1. bare (001) surface of monoclinic HfO2, C atom (bonded to 2 C and O) of intact adsorbed hexafluoroacetylacetone (enol), coverage 0.95 per nm²: r2SCAN ΔSCF on r2SCAN+rVV10 geometries (remark: not checked against measurements; the surface is metastable, as it has a lower form; at best metastable, as a reacted form is lower; a bond of the surface opens) change in carbon 1s binding energy from that of carbon bonded to O and 2 C in gaseous hexafluoroacetylacetone at heavy-atom distances of 1.23, 1.43 and 1.54 Å -1.90 eV, initial-state part of the C 1s shift (relative to C bonded to O and 2 C in gaseous Hhfac, 1.23, 1.43 and 1.54 Å from its heavy neighbours) -0.56 eV, final-state (screening) part of the C 1s shift (relative to C bonded to O and 2 C in gaseous Hhfac, 1.23, 1.43 and 1.54 Å from its heavy neighbours) -1.34 eV
2. bare Co(0001), C atom (bonded to H and 2 N; C-N 1.32 to 1.34 Å) of intact adsorbed 1,2,4-triazole, coverage 1.19 per nm²: r2SCAN ΔSCF on r2SCAN+rVV10 geometries (remark: not checked against measurements; a charge-transfer final state, so the main line may lie higher) core-level C 1s binding-energy shift (relative to C bonded to H and 2 N in gaseous triazole, 1.32 and 1.34 Å from its heavy neighbours, after adding the adsorbate-free surface's work function) -1.39 eV, final-state (screening) part of the C 1s shift (relative to C bonded to H and 2 N in gaseous triazole, 1.32 and 1.34 Å from its heavy neighbours, after adding the adsorbate-free surface's work function) -2.85 eV
3. hydroxylated (001) face of anatase-phase TiO2 bearing 4.7 terminal OH groups per square nanometer, C atom (bonded to 3 H and Al; one of 2 alike) of intact adsorbed AlMe2Cl, coverage 0.78 per nm²: HSE06 ΔSCF on r2SCAN+rVV10 geometries (remark: not checked against measurements; the real surface's full reconstruction is left out; at best metastable, as a reacted form is lower) C 1s binding energy shift relative to C bonded to 3 H and Al in gas-phase AlMe2Cl -1.55 eV
4. bare MgO (100) substrate, C atom (bonded to O and 2 C) of intact adsorbed hexafluoroacetylacetone (enol), coverage 0.71 per nm²: r2SCAN ΔSCF on r2SCAN+rVV10 geometries (remark: not checked against measurements; at best metastable, as a reacted form is lower; a bond of the surface opens; less sure, as electrons probably drifted into a level that the hole pulls down) change in carbon 1s binding energy from that of carbon bonded to O and 2 C in gaseous hexafluoroacetylacetone at heavy-atom distances of 1.31, 1.36 and 1.52 Å -3.03 eV, final-state (screening) part of the C 1s shift (relative to C bonded to O and 2 C in gaseous Hhfac, 1.31, 1.36 and 1.52 Å from its heavy neighbours) -0.88 eV
5. bare Ti(0001), C atom (in C5H7O; bonded to 2 C and O, and to 2 Ti of the surface) of reacted acetylacetone (enol) (split into C5H7O (on Ti), O (on Ti) and H (on Ti)), coverage 0.84 per nm²: PBEsol ΔSCF on r2SCAN+rVV10 geometries (remark: not checked against measurements; other products may be lower) core-level C 1s binding-energy shift (relative to C bonded to O and 2 C in gaseous Hacac, 1.31, 1.38 and 1.49 Å from its heavy neighbours, after adding the adsorbate-free surface's work function) -2.75 eV
6. Ru(0001), with a full layer of H in fcc hollows, C atom (in C12H31MoN4, which has no bond to the surface; bonded to 3 H and N; C-N 1.48 Å; one of 3 alike) of reacted Mo(NtBu)2(NMe2)2 (turned into C12H31MoN4 (with H from the slab, with no bond to the surface)), coverage 0.63 per nm²: r2SCAN ΔSCF on r2SCAN+rVV10 geometries (remark: not checked against measurements; other products may be lower; a charge-transfer final state, so the main line may lie higher) core-level C 1s binding-energy shift (relative to C bonded to 3 H and N in gaseous Mo(NtBu)2(NMe2)2, after adding the adsorbate-free surface's work function) 0.81 eV, final-state (screening) part of the C 1s shift (relative to C bonded to 3 H and N in gaseous Mo(NtBu)2(NMe2)2, after adding the adsorbate-free surface's work function) -1.45 eV
7. trimethylsilylated α-cristobalite SiO2(101) (2.4 OSiMe3/nm², 2.4 OH/nm²), C atom (in a molecule with no bond to the surface; bonded to H, C and N; 0.2 Å above the adsorbate-free surface's top heavy atom) of intact adsorbed imidazole, coverage 0.61 per nm²: PBEsol ΔSCF on r2SCAN+rVV10 geometries (remark: not checked against measurements; one of several forms of this termination) core-level C 1s binding-energy shift (relative to C bonded to H, C and N in gaseous imidazole, 1.37 and 1.37 Å from its heavy neighbours) -0.49 eV
8. hydroxylated (-111) face of monoclinic-phase ZrO2 bearing 4.5 bridging OH groups per square nanometer, C atom (in C6H5S; bonded to H and 2 C; one of 5 alike) of reacted PhSH (split into C6H5S (on Zr) and H (on O)), coverage 0.75 per nm²: PBEsol ΔSCF on r2SCAN+rVV10 geometries (remark: not checked against measurements; other products may be lower) core-level C 1s binding-energy shift (relative to C bonded to H and 2 C in gaseous PhSH, a mean over 5 such atoms) -1.39 eV
9. bare α-Al2O3(0001), C atom (bonded to H, 2 C and N; one of 2 alike) of intact adsorbed SiH3(NiPr2), coverage 0.73 per nm²: r2SCAN ΔSCF on r2SCAN+rVV10 geometries (remark: not checked against measurements; at best metastable, as a reacted form is lower) core-level C 1s binding-energy shift (relative to C bonded to H, N and 2 C in gaseous SiH3(NiPr2)) -0.16 eV
10. hydroxylated bixbyite In2O3(111), with 3.4 bridging OH per nm², C atom (in C2H6Ga; bonded to 3 H and Ga; C-Ga 1.97 Å) of the adsorbed product of the step O-H* + GaMe3 → O-GaMe2* + CH4, coverage 0.56 per nm²: PBEsol ΔSCF on r2SCAN+rVV10 geometries (remark: not checked against measurements; the product may have lower forms) shift in carbon 1s binding energy from that of carbon bonded to 3 H and Ga in trimethylgallium vapour -1.36 eV
11. bare NiSi(010), in the setting Pnma, whose b is the shortest axis, C atom (bonded to 3 H and Si; one of 2 alike) of intact adsorbed SiMe2Cl2, coverage 0.89 per nm²: r2SCAN ΔSCF on r2SCAN+rVV10 geometries (remark: not checked against measurements; the thin slab distorts; the surface is metastable, as it has a lower form; at best metastable, as a reacted form is lower; the hole is probably overscreened in this small cell) core-level C 1s binding-energy shift (relative to C bonded to 3 H and Si in gaseous SiMe2Cl2, after adding the adsorbate-free surface's work function) -0.81 eV, final-state (screening) part of the C 1s shift (relative to C bonded to 3 H and Si in gaseous SiMe2Cl2, after adding the adsorbate-free surface's work function) -1.69 eV
12. clean Ir(111), C atom (bonded to 3 H and N; one of 8 alike) of intact adsorbed Ti(NMe2)4, coverage 0.98 per nm²: PBEsol ΔSCF on r2SCAN+rVV10 geometries (remark: not checked against measurements) core-level C 1s binding-energy shift (relative to C bonded to 3 H and N in gaseous Ti(NMe2)4, a mean over 8 such atoms, after adding the adsorbate-free surface's work function) -0.01 eV
13. bare β-Ga2O3(010), C atom (in C6H16NSi; bonded to H, N and 2 C; C-N 1.51 Å, C-C 1.52 to 1.53 Å) of reacted SiH3(NiPr2) (split into C6H16NSi (on Ga and O) and H (on Ga)), coverage 0.73 per nm²: PBEsol ΔSCF on r2SCAN+rVV10 geometries (remark: not checked against measurements; the surface is metastable, as it has a lower form; other products may be lower) core-level C 1s binding-energy shift (relative to C bonded to H, N and 2 C in gaseous SiH3(NiPr2)) -0.06 eV
14. clean Mo(110), C atom (bonded to 3 H and C; one of 3 alike) of intact adsorbed (2,4-dimethylpentadienyl)(ethylcyclopentadienyl)ruthenium, coverage 0.89 per nm²: RPBE ΔSCF on r2SCAN+rVV10 geometries (remark: not checked against measurements; partly dissociated, with a bond stretched by over 18%; the hole is probably overscreened in this small cell; a charge-transfer final state, so the main line may lie higher) core-level C 1s binding-energy shift (relative to C bonded to 3 H and C in gaseous Ru(EtCp)(dmpd), C-C 1.50 Å, after adding the adsorbate-free surface's work function) -0.10 eV
15. TiN(111) with a complete NH monolayer at the would-be N positions, C atom (in C6H18N3Ti; bonded to 3 H and C; one of 2 alike) of the adsorbed product of the step N-Ti(NEtMe)3* + NH3 → N-Ti(NH2)(NEtMe)2* + HNEtMe (earlier: Ti(NEtMe)4 binds at N-H and loses NEtMe as HNEtMe), coverage 1.08 per nm²: PBEsol ΔSCF on r2SCAN+rVV10 geometries (remark: not checked against measurements; an idealized termination; the product may have lower forms; the hole is probably overscreened in this small cell; a charge-transfer final state, so the main line may lie higher) core-level C 1s binding-energy shift (relative to C bonded to 3 H and C in gaseous Ti(NEtMe)4, after adding the adsorbate-free surface's work function) -1.67 eV
16. clean W(110), C atom (bonded to H and 2 C, and to 3 W of the surface) of intact adsorbed Pt(MeCp)Me3, coverage 0.88 per nm²: RPBE ΔSCF on r2SCAN+rVV10 geometries (remark: not checked against measurements; partly dissociated, with a bond stretched by over 18%; at best metastable, as a reacted form is lower) core-level C 1s binding-energy shift (relative to C bonded to H, 2 C and Pt in gaseous Pt(MeCp)Me3, 1.41, 1.43 and 2.33 Å from its heavy neighbours, after adding the adsorbate-free surface's work function) -0.93 eV
17. bare Al(111), C atom (in C5H7CuO2; bonded to 3 H and C; one of 2 alike) of the adsorbed product of the step Cu(acac)2 → Cu(acac)* + acac*, coverage 0.91 per nm²: r2SCAN ΔSCF on r2SCAN+rVV10 geometries (remark: not checked against measurements; the product may have lower forms) shift in C 1s core ionisation energy (binding energy plus adsorbate-free surface work function) relative to carbon attached to 4 H in CH4 gas -1.24 eV, carbon 1s chemical shift (initial-state part, relative to carbon bonded to 4 H in CH4 vapour, after adding the work function of the surface without adsorbates) 1.63 eV, final-state (FS) term of the C 1s CLS (ref. C bound to 4 H in CH4 gas, adsorbate-free surface WF added) -2.87 eV
18. bare GaN (10-10) substrate, C atom (in CH3; bonded to 3 H, and to Ga of the surface) of reacted AlMe2Cl (split into CH3AlCl (on Ga and N) and CH3 (on Ga)), coverage 1.01 per nm²: r2SCAN ΔSCF on r2SCAN+rVV10 geometries (remark: not checked against measurements; other products may be lower) C 1s binding energy shift relative to C bonded to 3 H and Al in gas-phase AlMe2Cl -1.83 eV, initial-state term of the C 1s core-level shift versus C with 3 H and Al neighbours in AlMe2Cl vapour -0.10 eV, screening (final-state) component of the C 1s XPS shift relative to C bonded to 3 H and Al in free Me2AlCl molecules -1.73 eV
19. clean Cu(111), C atom (in CH3; bonded to 3 H, and to 3 Cu of the surface) of the adsorbed product of the step NMe2* → NMe* + CH3* (earlier: NMe2 is adsorbed alone), coverage 1.14 per nm²: RPBE ΔSCF on r2SCAN+rVV10 geometries (remark: not checked against measurements; the product may have lower forms) core-level C 1s binding-energy shift (relative to C bonded to 3 H and N in gaseous HNMe2, after adding the adsorbate-free surface's work function) -2.96 eV
20. 4H-SiC (P63mc), substitutional Cd impurity at the Si site, 4H polytype, charge -2, on the Si site with 4 C at 1.88 to 1.89 Å, atom: C with 3 Si at 1.81 Å and 1 Cd at 2.15 Å, 2.2 Å from the defect: HSE06 ΔSCF on r2SCAN geometries (remark: such values missed their lab check) C 1s binding energy shift with respect to the corresponding site in the pristine bulk -1.78 eV, C 1s core-level shift with respect to the site-averaged pristine bulk value -1.76 eV
21. bare w-ZnO(10-10), C atom (bonded to 3 H and C) of intact adsorbed EtSH, coverage 0.75 per nm²: HSE06 ΔSCF on r2SCAN+rVV10 geometries (remark: not checked against measurements; at best metastable, as a reacted form is lower) C 1s BE shift referenced to C with 3 H and one C as bonded neighbours in ethanethiol vapour -0.12 eV
22. amorphous InGaZnO4 surface at a coverage of 6.9 OH per nm², C atom (bonded to H and 2 C; one of 5 alike) of intact adsorbed aniline, coverage 0.86 per nm²: PBEsol ΔSCF on r2SCAN+rVV10 geometries (remark: not checked against measurements; one small patch, and a learned potential made the glass; the surface is metastable, as it has a lower form) core-level C 1s binding-energy shift relative to C bonded to H and 2 C in gaseous aniline, a mean over 5 such atoms -0.20 eV
23. amorphous Si3N4 with 4.3 NH2 and 4.3 NH per nm², C atom (in C11H20O2; bonded to 4 C; C-C 1.53 to 1.57 Å) of reacted 2,2,6,6-tetramethyl-3,5-heptanedione (enol) (inserted into a surface Si-N bond), coverage 0.43 per nm²: HSE06 ΔSCF on r2SCAN+rVV10 geometries (remark: not checked against measurements; one small patch, and a learned potential made the glass; the surface is metastable, as it has a lower form; other products may be lower) core-level C 1s binding-energy shift (relative to C bonded to 4 C in gaseous Hthd, 1.53, 1.53, 1.54 and 1.54 Å from its heavy neighbours) -1.73 eV
24. bare RuAl (110) substrate, C atom (bonded to H and 2 C, and to Ru and Al of the surface) of intact adsorbed CoCp2, coverage 1.00 per nm²: r2SCAN ΔSCF on r2SCAN+rVV10 geometries (remark: not checked against measurements; partly dissociated, with a bond stretched by over 18%; may be in another magnetic state; at best metastable, as a reacted form is lower) shift in C 1s core ionisation energy (binding energy plus adsorbate-free surface work function) relative to carbon attached to 4 H in CH4 gas -2.02 eV, carbon 1s chemical shift (initial-state part, relative to carbon bonded to 4 H in CH4 vapour, after adding the work function of the surface without adsorbates) 2.32 eV, final-state (FS) term of the C 1s CLS (ref. C bound to 4 H in CH4 gas, adsorbate-free surface WF added) -4.34 eV
25. amorphous Ta2O5 surface at a coverage of 4.7 OH per nm², C atom (in CH3AlCl; bonded to 3 H and Al) of the adsorbed product of the step O-H* + AlMe2Cl → O-AlMeCl* + CH4, coverage 0.79 per nm²: PBEsol ΔSCF on r2SCAN+rVV10 geometries (remark: not checked against measurements; one small patch, and a learned potential made the glass; the surface is metastable, as it has a lower form; the product may have lower forms) C 1s binding energy shift relative to C bonded to 3 H and Al in gas-phase AlMe2Cl -2.32 eV
26. p(2×2) asymmetric-dimer reconstruction of clean Si(100), C atom (bonded to 3 H and N; one of 8 alike) of intact adsorbed Ti(NMe2)4, coverage 0.85 per nm²: PBEsol ΔSCF on r2SCAN+rVV10 geometries (remark: not checked against measurements; partly dissociated, with a bond stretched by over 18%) carbon 1s core-level binding-energy shift relative to C bonded to 3 H and N in gaseous Ti[N(CH3)2]4, mean of 8 atoms of this kind -0.25 eV
27. clean h-La2O3(0001) surface, C atom (bonded to H, 2 C and Hf; one of 5 alike) of intact adsorbed HfCp(NMe2)3, coverage 0.83 per nm²: HSE06 ΔSCF on r2SCAN+rVV10 geometries (remark: not checked against measurements; a little less sure, as it converged slowly) C 1s binding energy shift relative to C bonded to H, 2 C and Hf in gas-phase HfCp(NMe2)3 -0.96 eV
28. clean Pt(111), C atom (in C2H5; bonded to 2 H and C, and to Pt of the surface; one of 2 alike) of reacted GaEt3 (split into C2H5Ga (on Pt) and 2 × C2H5 (on Pt)), coverage 0.94 per nm²: RPBE ΔSCF on r2SCAN+rVV10 geometries (remark: not checked against measurements; other products may be lower) core-level C 1s binding-energy shift (relative to C bonded to 2 H, C and Ga in gaseous GaEt3, after adding the adsorbate-free surface's work function) -0.58 eV
29. bare C54-TiSi2(001), C atom (in CH3O; bonded to 3 H and O) of reacted SiMe3(OMe) (split into C3H9Si (on Si and Ti) and CH3O (on Ti)), coverage 0.64 per nm²: r2SCAN ΔSCF on r2SCAN+rVV10 geometries (remark: not checked against measurements; the thin slab distorts; the surface is metastable, as it has a lower form; other products may be lower) core-level C 1s binding-energy shift (relative to C bonded to 3 H and O in gaseous SiMe3(OMe), after adding the adsorbate-free surface's work function) -1.78 eV, initial-state part of the C 1s shift (relative to C bonded to 3 H and O in gaseous SiMe3(OMe), after adding the adsorbate-free surface's work function) 0.32 eV, final-state (screening) part of the C 1s shift (relative to C bonded to 3 H and O in gaseous SiMe3(OMe), after adding the adsorbate-free surface's work function) -2.10 eV
30. bare AlN(10-10), C atom (bonded to O and 2 C) of intact adsorbed hexafluoroacetylacetone (enol), coverage 1.08 per nm²: r2SCAN ΔSCF on r2SCAN+rVV10 geometries (remark: not checked against measurements; at best metastable, as a reacted form is lower; less sure, as electrons probably drifted into a level that the hole pulls down) change in carbon 1s binding energy from that of carbon bonded to O and 2 C in gaseous hexafluoroacetylacetone at heavy-atom distances of 1.23, 1.43 and 1.54 Å -2.66 eV, final-state (screening) part of the C 1s shift (relative to C bonded to O and 2 C in gaseous Hhfac, 1.23, 1.43 and 1.54 Å from its heavy neighbours) -1.39 eV
31. SiO2 on (1-100) 4H-SiC, C atom (bonded to 4 Si at 1.84 to 1.92 Å; 3.1 Å from the defect's centre; 1.9 Å into the 4H-SiC from the interface) at a C vacancy (charge +2; 3.7 Å into the 4H-SiC from the interface) in a stack: PBEsol ΔSCF on HSE06 geometries (remark: atoms' shifts narrowly missed their lab check; one small model of the interface) ΔEB(C 1s) relative to the mean EB inside the 4H-SiC without the defect 1.12 eV, C 1s initial-state shift with respect to the average binding energy in the interior of the 4H-SiC without the defect 1.19 eV, final-state contribution to the C 1s core-level shift relative to the mean line inside defect-free 4H-SiC -0.07 eV